{"formula": "KBiSe2", "sg": "R-3m, #166", "xc": "r²SCAN+rVV10", "net magnetic moment μ [μB/atom]": 0.00}
{"formula": "K3Ir4Sn4", "sg": "I-43m, #217", "xc": "r²SCAN+rVV10", "net magnetic moment μ [μB/atom]": 0.00}